{"compound": "zinc blende InP", "space_group": "F4̄3m", "system": "Nb_{In}, neutral, 2 unpaired electrons", "method": "HSE06", "remark": "from a small supercell, whose images affect the defect strongly", "distance from Nb to P (the 4 nearest P) [Å]": 2.48, "stretching force constant between Nb and P (the 4 nearest P) [eV/Å²]": 7.4}